Computed values

| Formula | Space group | Method | Result |
|---|---|---|---|
| Ca₂IrCu₂ | #15 | r2SCAN meta-GGA | Cu NQCC (absolute value) 32.2 MHz; maximum copper nuclear quadrupole resonance (NQR) frequency 16.3 MHz |
| PaOCl | #166 | r2SCAN+rVV10 | Cl NQCC (absolute value) 0.728 MHz; maximum chlorine nuclear quadrupole resonance (NQR) frequency 0.375 MHz |
| La₈MgZn₂ | #12 | r2SCAN meta-GGA | Zn NQCC (absolute value) 2.54 MHz; maximum zinc nuclear quadrupole resonance (NQR) frequency 0.713 MHz |
| Sc₃ZnO | #63 | r2SCAN meta-GGA | O NQCC (absolute value) 0.633 MHz; maximum oxygen nuclear quadrupole resonance (NQR) frequency 0.189 MHz |
| LaGaGe | P3m1 | r2SCAN meta-GGA | Ga NQCC (absolute value) 11.5 MHz; maximum gallium nuclear quadrupole resonance (NQR) frequency 5.73 MHz; principal component of the electric field gradient at the germanium site -3.91 ×10²¹ V/m²; EFG asymmetry parameter η at the Ge site 0.00; Ge NQCC (absolute value) 18.5 MHz; maximum germanium nuclear quadrupole resonance (NQR) frequency 3.09 MHz |
| CuSO4 | P-42c | r2SCAN+U | S NQCC (absolute value) 3.30 MHz; maximum sulfur nuclear quadrupole resonance (NQR) frequency 1.69 MHz; principal component of the electric field gradient at the oxygen site 13.5 ×10²¹ V/m²; EFG asymmetry parameter η at the O site 0.42; O NQCC (absolute value) 8.37 MHz; maximum oxygen nuclear quadrupole resonance (NQR) frequency 2.43 MHz |
| Cs2BaP4O12 | I-4 | r2SCAN meta-GGA | Ba NQCC (absolute value) 33.1 MHz; maximum barium nuclear quadrupole resonance (NQR) frequency 16.5 MHz; principal component of the electric field gradient at the phosphorus site -8.26 ×10²¹ V/m²; EFG asymmetry parameter η at the P site 0.60 |
| Ti₄GaGeN₂ | #187 | r2SCAN meta-GGA | Ge NQCC (absolute value) 92.8 MHz; maximum germanium nuclear quadrupole resonance (NQR) frequency 15.5 MHz; principal component of the electric field gradient at the nitrogen site 0.15 ×10²¹ V/m²; EFG asymmetry parameter η at the N site 0.00; N NQCC (absolute value) 0.074 MHz; maximum nitrogen nuclear quadrupole resonance (NQR) frequency 0.055 MHz |
| LaPdAuSn | #164 | r2SCAN meta-GGA | Pd NQCC (absolute value) 82.4 MHz; maximum palladium nuclear quadrupole resonance (NQR) frequency 24.7 MHz |
| Sr₂NiPd₄Ga₃ | #115 | r2SCAN meta-GGA | Ni NQCC (absolute value) 2.97 MHz; maximum nickel nuclear quadrupole resonance (NQR) frequency 1.49 MHz |
| Eu₃Ni₄Ga₄ | #217 | r2SCAN meta-GGA | Ni NQCC (absolute value) 0.897 MHz; maximum nickel nuclear quadrupole resonance (NQR) frequency 0.494 MHz; principal component of the electric field gradient at the gallium site -9.02 ×10²¹ V/m²; EFG asymmetry parameter η at the Ga site 0.03; Ga NQCC (absolute value) 37.3 MHz; maximum gallium nuclear quadrupole resonance (NQR) frequency 18.7 MHz |
| BaCuSi₂ | #59 | r2SCAN meta-GGA | Cu NQCC (absolute value) 4.60 MHz; maximum copper nuclear quadrupole resonance (NQR) frequency 2.31 MHz; principal component of the electric field gradient at the silicon site -1.75 ×10²¹ V/m²; EFG asymmetry parameter η at the Si site 0.48 |
| TcHICl₆ | #1 | r2SCAN+rVV10 | H NQCC (absolute value) 0.072 MHz; maximum hydrogen nuclear quadrupole resonance (NQR) frequency 0.057 MHz; principal component of the electric field gradient at the iodine site 189 ×10²¹ V/m²; EFG asymmetry parameter η at the I site 0.01; I NQCC (absolute value) 3142 MHz; maximum iodine nuclear quadrupole resonance (NQR) frequency 943 MHz |
| Ti₅Al₂Sb | #140 | r2SCAN meta-GGA | Sb NQCC (absolute value) 25.9 MHz; maximum antimony nuclear quadrupole resonance (NQR) frequency 7.74 MHz |
| Nb₂CoZn₃ | #194 | r2SCAN meta-GGA | Co NQCC (absolute value) 31.1 MHz; maximum cobalt nuclear quadrupole resonance (NQR) frequency 6.67 MHz; principal component of the electric field gradient at the zinc site 4.03 ×10²¹ V/m²; EFG asymmetry parameter η at the Zn site 0.73; Zn NQCC (absolute value) 11.9 MHz; maximum zinc nuclear quadrupole resonance (NQR) frequency 3.29 MHz |
| CsRbCaH₄ | #107 | r2SCAN meta-GGA | Rb NQCC (absolute value) 0.335 MHz; maximum rubidium nuclear quadrupole resonance (NQR) frequency 0.168 MHz; principal component of the electric field gradient at the calcium site -0.54 ×10²¹ V/m²; EFG asymmetry parameter η at the Ca site 0.00; Ca NQCC (absolute value) 0.530 MHz; maximum calcium nuclear quadrupole resonance (NQR) frequency 0.113 MHz |